First-principles data

formula & symmetry & system & theory & remark & result \\
\hline
gaseous CCl3I & - & name: trichloroiodomethane & PBE0-D3(BJ)//ωB97X-D3(BJ) & not checked against measurements & AIE (cation is a loosely bound fragment complex) 9.33 eV; electron affinity (vertical) 0.77 eV; EA (adiabatic) 1.86 eV; vertical detachment energy (VDE) of the anion 2.78 eV \\
short-circuited SrRuO$_{3}$/PbTiO$_{3}$/SrRuO$_{3}$ (001) capacitor with a tetragonal P4mm film and RuO$_{2}$-terminated electrodes & - & 17 cation planes thick, ending in PbO, cubic perovskite SrRuO3 strained to fit the film, abrupt single-domain model, with Ba in place of all the outermost cations at its top interface, polarized away from the top interface, planes counted from the interface that the polarization points away from & r2SCAN+rVV10 & not checked against measurements & local cation–anion polar displacement normal to the interface at cation plane 13 0.26 Å; local cation–anion polar displacement normal to the interface at cation plane 14 0.22 Å; local cation–anion polar displacement normal to the interface at cation plane 15 0.26 Å; local cation–anion polar displacement normal to the interface at cation plane 16 0.21 Å; local cation–anion polar displacement normal to the interface at cation plane 17 0.27 Å \\
clean (110) facet of W & - & reaction HCOOH → O2CH* + H* (by O-H scission), lateral cell area 1.13 nm², under 10 Pa of gas & transition-state theory on r2SCAN+rVV10 & this method missed its lab check on sticking probabilities; with estimated vibrations & log10 of the net turnover frequency in s⁻¹ at 150 °C, neglecting competing reactions 4.6; log10 of the net turnover frequency in s⁻¹ at 250 °C, neglecting competing reactions 4.5; log10 of the net turnover frequency in s⁻¹ at 350 °C, neglecting competing reactions 4.5; log10 of the net turnover frequency in s⁻¹ at 450 °C, neglecting competing reactions 4.5 \\
F-terminated monoclinic HfO$_{2}$(001) (7.6 bridging F/nm²) & - & surface F atom (bonded to 2 Hf, and to Hf of the adsorbate; 0.1 Å above the adsorbate-free surface's top heavy atom) beside intact adsorbed HfCl4, at a coverage of 0.95/nm² & r2SCAN+rVV10 & one of several forms of this termination; the surface is metastable, as it has a lower form & smallest bond length d(F–Hf) 2.17 Å; longest F–Hf bond 2.20 Å; F–Hf(ads) bond length 2.49 Å \\
aqueous cleavage of the Si-C bond of Si(OH)3-C2H5 (a cluster model of a low-k film, as made or after a plasma) by water & - & 3 further explicit waters, in pure water, dissociative path & ωB97M-V/C-PCM//B3LYP-D4 & this method missed its lab check; the change with temperature is unreliable & log10 of the reaction rate per bond in 1/s from the Eyring equation for pure water at 80 °C -19.7; log10 of the reaction rate per bond in 1/s from the Eyring equation for pure water at 160 °C -15.3 \\
greenockite (CdS) & - & cadmium-site lithium, growth conditions chosen to minimise the dopant's formation energy, chemical potentials of -2.27 eV (Li) and -1.57 eV (Cd) referenced to the elements & r2SCAN+rVV10 with HSE06 band edges & not checked against measurements & formation energy in the +1 charge state with the Fermi level at the valence band maximum 1.11 eV; formation energy in the -1 charge state with the Fermi level at the valence band maximum 1.57 eV; defect formation energy with E$_{F}$ halfway between the VBM and CBM 0.46 eV \\
Cl* + NH$_{3}$* → HCl* + NH$_{2}$* on Al-terminated θ-CuAl$_{2}$(001) & - & - & harmonic transition-state theory on RPBE//rev-vdW-DF2 & - & log10 of the reverse rate constant in s⁻¹ at 300 °C, per site at unit coverages 7.2 \\
methylated amorphous SiO2 (a model of SiOCH), with 2.8 Si-CH3 and 1.4 OH per nm² & - & reaction Ru(tmm)(CO)3 → Ru(tmm)(CO)2* + CO (Ru(tmm)(CO)3 = tricarbonyl(trimethylenemethane)ruthenium) at a full inhibitor layer of butyltrihydroxysilane (bound by Si(nBu)(OH)3 → SiC4H11O3* + H*; 2.8 per nm²), less one molecule per cell,, 1.45 nm² cell & HSE06-D3(BJ)//r2SCAN+rVV10 & not checked against measurements; one patch of a glass that a learned potential made; the slab may have a lower form & reaction energy before product desorption, relative to the separated reactants 1.10 eV; E(separated products) − E(separated reactants) 1.31 eV \\
theta-Al$_{2}$O$_{3}$ & C2/m, no. 12 & missing oxygen atom complexed with a missing aluminum atom, lowest-energy configuration for each charge state & r2SCAN & the supercell may bias an open shell's anisotropy; not checked against measurements & strain derivative of the formation energy in charge state 0 under tensile biaxial strain in the (001) plane 162 meV/%; formation energy change per unit tensile strain under [100] uniaxial stress, defect charge 0 43 meV/% \\
Si vacancy near the interface of HfO2/SiO2 on Si0.75Ge0.25(001) strained to Si & - & 7.3 Å into the Si0.75Ge0.25 from interface 1, the upper (001) face of Si0.75Ge0.25 against SiO2, at a site bonded to 2 Ge + 2 Si, Fermi level at the VBM of Si0.75Ge0.25, against Si & HISS & one site in one model; not checked against measurements & formation energy for a defect charge of +2 4.10 eV \\
gas-phase dissociation Sn(tBu)(NMe2) → Sn(tBu) + NMe2 & - & - & r2SCAN-D4//ωB97X-D3(BJ) & not checked against measurements & BDE(0 K) 2.50 eV \\
In-Zn-O in the amorphous phase (In:Zn at. ratio 2:1) & - & O atom (bonded to 1 In and 2 Zn; 3.04 Å from the defect) at interstitial H (charge -1; as H on metal; nearest metals Zn at 1.7 Å, In at 2.0 Å, Zn at 2.7 Å, In at 2.8 Å and In at 3.2 Å) & r2SCAN & such values missed their lab check; a learned potential made the glass; usually not the lowest form at this charge & nuclear quadrupole coupling constant C_Q of ¹⁷O -4.81 MHz; quadrupolar asymmetry parameter η$_{Q}$ 0.81 \\